Computed values

We ran RPBE on rescaled r2SCAN geometries on the Ti-H pair (Ti on Mo's site and interstitial H) in Mo [Im-3m] (108-site supercell, 3.61 Å apart, sharing 1 host neighbour, H beside 4 Mo) (remark: not checked against measurements) and found that its binding energy (positive if they attract) is 0.027 eV.

We ran HSE06+rVV10 on r2SCAN+rVV10 geometries on one Cd atom on an ideal, vacancy-free InSe ML membrane (freestanding) (remark: the same calculation in r2SCAN+rVV10 missed its lab check) and found that its binding energy (at its deepest site, against the free atom, positive if bound) is 0.21 eV and its energy relative to the free atom (at the transition state for passing through) is 1.45 eV.

When single Sr atom on freestanding pristine monolayer 1H-NbS$_{2}$ is calculated with r2SCAN+rVV10 on rev-vdW-DF2 geometries (remark: this method missed its lab check; noisy, as this method makes the sheet falsely magnetic), the binding energy (at its deepest site, against the free atom, positive if bound) is 5.32 eV and the energy relative to the free atom (at the transition state for passing through) is 1.21 eV.

We ran HSE06+rVV10 on r2SCAN+rVV10 geometries on one W atom on free-standing monolayer 1H-MoSe2 with O in place of one Se of the upper face (remark: the same calculation in r2SCAN+rVV10 missed its lab check; a lower state that displaces an atom of the sheet isn't counted) and found that its binding energy (at its deepest site, against the free atom, positive if bound) is 4.35 eV and its energy relative to an adatom on the pristine sheet (at its deepest site) is -2.78 eV.

When one Ni adatom on free-standing monolayer 1T-PtSe$_{2}$ with one Pt vacancy is calculated with RPBE on r2SCAN+rVV10 geometries (remark: the same calculation in r2SCAN+rVV10 missed its lab check; a much deeper state that heals the lattice may be missing; a lower state that displaces an atom of the sheet isn't counted), the binding energy (at its deepest site, against the free atom, positive if bound) is 4.12 eV.

When one Ni atom on free-standing pristine monolayer h-BN, at 4% biaxial tension is calculated with RPBE on r2SCAN+rVV10 geometries (remark: the same calculation in r2SCAN+rVV10 missed its lab check), the binding energy (at its deepest site, against the free atom, positive if bound) is 0.72 eV and the energy relative to the free atom (at the transition state for passing through) is 3.48 eV.

When one platinum atom on an unsupported, defect-free monolayer of 1T-HfS$_{2}$ is calculated with rev-vdW-DF2 on r2SCAN+rVV10 geometries (remark: the same calculation in r2SCAN+rVV10 missed its lab check), the binding energy (at its deepest site, against the free atom, positive if bound) is 4.61 eV.

We ran r2SCAN on the C-N pair (interstitial C and interstitial N) in cubic Cu [Fm$\bar{3}$m] (108-site supercell, C–N distance 2.81 Å, 2 shared host neighbors, C coordinated by 6 Cu and N by 6 Cu) (remark: not checked against measurements) and found that its binding energy (positive if they attract) is -0.327 eV.

When one Pd atom on free-standing monolayer 1H-WSe2 with a vacancy of one W and all its six Se neighbours is calculated with r2SCAN+rVV10 (remark: this method missed its lab check; the empty opening is metastable), the binding energy (at its deepest site, against the free atom, positive if bound) is 5.26 eV, the energy relative to the free atom (at the transition state for passing through) is -5.14 eV, the energy relative to bulk Pd (at its deepest site) is -0.82 eV, the energy relative to bulk Pd (at the transition state for passing through) is -0.71 eV, the energy relative to an adatom on the pristine sheet (at its deepest site) is -3.00 eV and the energy relative to an adatom on the pristine sheet (at the transition state for passing through) is -2.89 eV.

We ran RPBE on r2SCAN+rVV10 geometries on GaSe monolayer, free-standing, with one top-side Se point vacancy and one W atom (remark: the same calculation in r2SCAN+rVV10 missed its lab check) and found that its binding energy (at its deepest site, against the free atom, positive if bound) is 5.66 eV, its energy relative to the free atom (at the transition state for passing through) is -0.76 eV, its energy relative to an adatom on the pristine sheet (at its deepest site) is -5.05 eV and its energy relative to an adatom on the pristine sheet (at the transition state for passing through) is -0.15 eV.

We ran HSE06+rVV10 on r2SCAN+rVV10 geometries on Y adatom on free-standing graphene with a hexavacancy (one six-membered ring missing) whose 6 rim atoms are replaced by O (remark: the same calculation in r2SCAN+rVV10 missed its lab check) and found that its binding energy (at its deepest site, against the free atom, positive if bound) is 2.09 eV and its energy relative to an adatom on the pristine sheet (at its deepest site) is -0.40 eV.

When the C-O pair (interstitial C and interstitial O) in tetragonal CuAl$_{2}$ [I4/mcm] (θ-phase supercell with 96 lattice sites) is calculated with RPBE on rescaled r2SCAN geometries (remark: not checked against measurements), the binding energy (of the most stable configuration found, positive if they attract) is 0.086 eV.

We ran RPBE on r2SCAN+rVV10 geometries on one Au atom on free-standing nanoporous graphene with a F-terminated one-ring pore (6 C atoms removed, 6 rim atoms each bonded to one F) (remark: the same calculation in r2SCAN+rVV10 missed its lab check; a lower state that displaces an atom of the sheet isn't counted) and found that its binding energy (at its deepest site, against the free atom, positive if bound) is -0.24 eV and its energy relative to an adatom on the pristine sheet (at its deepest site) is 0.03 eV.

When Ir adatom on free-standing 1L 1H-WSe$_{2}$ with a V_W + 3V_Se defect complex of adjacent sites, cut from the upper face is calculated with HSE06+rVV10 on r2SCAN+rVV10 geometries (remark: the same calculation in r2SCAN+rVV10 missed its lab check), the binding energy (at its deepest site, against the free atom, positive if bound) is 7.79 eV, the energy relative to the free atom (at the transition state for passing through) is -7.56 eV, the energy relative to an adatom on the pristine sheet (at its deepest site) is -5.28 eV and the energy relative to an adatom on the pristine sheet (at the transition state for passing through) is -5.06 eV.

We ran HSE06+rVV10 on r2SCAN+rVV10 geometries on one Sb atom on free-standing pristine monolayer 1H-WS2 (remark: the same calculation in r2SCAN+rVV10 missed its lab check) and found that its binding energy (at its deepest site, against the free atom, positive if bound) is 0.28 eV and its energy relative to the free atom (at the transition state for passing through) is 7.30 eV.

We ran rev-vdW-DF2 on r2SCAN+rVV10 geometries on one Pt atom on free-standing monolayer h-BN with a four-atom hole (one N and its three neighbours) (remark: the same calculation in r2SCAN+rVV10 missed its lab check) and found that its binding energy (at its deepest site, against the free atom, positive if bound) is 6.61 eV and its energy relative to an adatom on the pristine sheet (at its deepest site) is -4.82 eV.

We ran r2SCAN+rVV10 on a lone Nb atom on a free-standing graphene membrane with a 21.8° tilt grain boundary consisting of pentagons and heptagons (remark: this method missed its lab check) and found that its binding energy (at its deepest site, against the free atom, positive if bound) is 2.06 eV, its energy relative to the free atom (at the transition state for passing through) is 2.19 eV, its energy relative to bulk Nb (at its deepest site) is 4.70 eV, its energy relative to bulk Nb (at the transition state for passing through) is 8.95 eV, its energy relative to an adatom on the pristine sheet (at its deepest site) is -0.81 eV and its energy relative to an adatom on the pristine sheet (at the transition state for passing through) is 3.43 eV.

When one Mo atom on free-standing pristine monolayer 1T-HfSe2 is calculated with RPBE on r2SCAN+rVV10 geometries (remark: the same calculation in r2SCAN+rVV10 missed its lab check; may not be converged), the binding energy (at its deepest site, against the free atom, positive if bound) is 2.84 eV and the energy relative to the free atom (at the transition state for passing through) is -1.09 eV.

We ran rev-vdW-DF2 on r2SCAN+rVV10 geometries on lone gold adatom on suspended monolayer 1H-MoTe$_{2}$ with a molybdenum monovacancy (remark: the same calculation in r2SCAN+rVV10 missed its lab check) and found that its binding energy (at its deepest site, against the free atom, positive if bound) is 3.77 eV, its energy relative to the free atom (at the transition state for passing through) is -1.74 eV, its energy relative to an adatom on the pristine sheet (at its deepest site) is -2.51 eV and its energy relative to an adatom on the pristine sheet (at the transition state for passing through) is -0.48 eV.

We ran r2SCAN+rVV10 on one Mo atom on free-standing monolayer 1H-MoS2 with a vacancy of one Mo and three of its S neighbours (cut from the upper face) (remark: this method missed its lab check) and found that its binding energy (at its deepest site, against the free atom, positive if bound) is 7.01 eV, its energy relative to bulk Mo (at its deepest site) is -1.02 eV and its energy relative to an adatom on the pristine sheet (at its deepest site) is -5.83 eV.

When one Sn atom on an ideal, vacancy-free InSe ML membrane (freestanding) is calculated with r2SCAN+rVV10 (remark: this method missed its lab check), the binding energy (at its deepest site, against the free atom, positive if bound) is 1.23 eV, the energy relative to the free atom (at the transition state for passing through) is 0.28 eV, the energy relative to bulk Sn (at its deepest site) is 2.16 eV and the energy relative to bulk Sn (at the transition state for passing through) is 3.67 eV.

When the Mo-H pair (Mo on Al's site and interstitial H) in cubic Al [Fm$\bar{3}$m] (separated by 4.35 Å, 1 host atom adjacent to both, 4 Al around H, 108-site supercell) is calculated with r2SCAN (remark: not checked against measurements; may not be converged with the k-mesh), the binding energy (positive if they attract) is -0.022 eV.

We ran rev-vdW-DF2 on r2SCAN+rVV10 geometries on one Si atom on free-standing graphene with a divacancy (remark: barely checked against measurements) and found that its binding energy (at its deepest site, against the free atom, positive if bound) is 7.57 eV.

We ran HSE06+rVV10 on r2SCAN+rVV10 geometries on one Bi atom on free-standing monolayer 1H-WSe2 with two neighbouring empty Se columns (remark: the same calculation in r2SCAN+rVV10 missed its lab check) and found that its binding energy (at its deepest site, against the free atom, positive if bound) is 3.34 eV, its energy relative to the free atom (at the transition state for passing through) is -1.44 eV, its energy relative to an adatom on the pristine sheet (at its deepest site) is -3.00 eV and its energy relative to an adatom on the pristine sheet (at the transition state for passing through) is -1.10 eV.

We ran rev-vdW-DF2 on r2SCAN+rVV10 geometries on one Pd atom on free-standing monolayer 1H-MoS2 with Nb in place of one Mo (remark: the same calculation in r2SCAN+rVV10 missed its lab check) and found that its binding energy (at its deepest site, against the free atom, positive if bound) is 2.73 eV, its energy relative to the free atom (at the transition state for passing through) is 2.33 eV, its energy relative to an adatom on the pristine sheet (at its deepest site) is -0.38 eV and its energy relative to an adatom on the pristine sheet (at the transition state for passing through) is 4.68 eV.

We ran r2SCAN+rVV10 on one lead atom on an unsupported, defect-free monolayer of 1T-ZrS$_{2}$ (remark: this method missed its lab check; may not be converged) and found that its binding energy (at its deepest site, against the free atom, positive if bound) is 2.33 eV, its energy relative to the free atom (at the transition state for passing through) is 2.26 eV, its energy relative to bulk Pb (at its deepest site) is 0.77 eV and its energy relative to bulk Pb (at the transition state for passing through) is 5.36 eV.

When one Ir atom on suspended single-layer 1H-MoS$_{2}$ with a vacancy cluster of one Mo plus its six nearest-neighbour S atoms is calculated with rev-vdW-DF2 on r2SCAN+rVV10 geometries (remark: the same calculation in r2SCAN+rVV10 missed its lab check; the empty opening is metastable), the binding energy (at its deepest site, against the free atom, positive if bound) is 8.71 eV and the energy relative to an adatom on the pristine sheet (at its deepest site) is -5.26 eV.

We ran HSE06+rVV10 on r2SCAN+rVV10 geometries on one Cr atom on free-standing monolayer 1H-MoTe2 with two Te vacancies, one in each face and as close as they can be (remark: the same calculation in r2SCAN+rVV10 missed its lab check) and found that its binding energy (at its deepest site, against the free atom, positive if bound) is 2.66 eV, its energy relative to the free atom (at the transition state for passing through) is -1.54 eV, its energy relative to an adatom on the pristine sheet (at its deepest site) is -1.55 eV and its energy relative to an adatom on the pristine sheet (at the transition state for passing through) is -0.43 eV.

When a single Pt atom on unsupported graphene with a 5-7-7-5 Stone-Wales defect is calculated with RPBE on r2SCAN+rVV10 geometries (remark: the same calculation in r2SCAN+rVV10 missed its lab check), the binding energy (at its deepest site, against the free atom, positive if bound) is 1.78 eV, the energy relative to the free atom (at the transition state for passing through) is 2.36 eV, the energy relative to an adatom on the pristine sheet (at its deepest site) is -0.69 eV and the energy relative to an adatom on the pristine sheet (at the transition state for passing through) is 3.45 eV.

When single W atom on freestanding 1H-WS$_{2}$ monolayer with two adjacent S vacancies in the top S layer is calculated with RPBE on r2SCAN+rVV10 geometries (remark: the same calculation in r2SCAN+rVV10 missed its lab check), the binding energy (at its deepest site, against the free atom, positive if bound) is 4.67 eV, the energy relative to the free atom (at the transition state for passing through) is -1.15 eV, the energy relative to an adatom on the pristine sheet (at its deepest site) is -3.86 eV and the energy relative to an adatom on the pristine sheet (at the transition state for passing through) is -0.34 eV.

When one scandium atom on an unsupported, defect-free monolayer of 1T-PtS$_{2}$ is calculated with RPBE on r2SCAN+rVV10 geometries (remark: the same calculation in r2SCAN+rVV10 missed its lab check), the binding energy (at its deepest site, against the free atom, positive if bound) is 5.35 eV and the energy relative to the free atom (at the transition state for passing through) is -3.09 eV.

We ran PBEsol on rescaled r2SCAN geometries on the Ti-C pair (Ti on Ir's site and interstitial C) in cubic Ir [Fm$\bar{3}$m] (108-site supercell, pair separation 3.39 Å, 3 common host neighbors, C coordinated by 6 Ir) (remark: not checked against measurements; the interaction reaches far, so further shells and periodic images may matter) and found that its binding energy (positive if they attract) is 0.147 eV.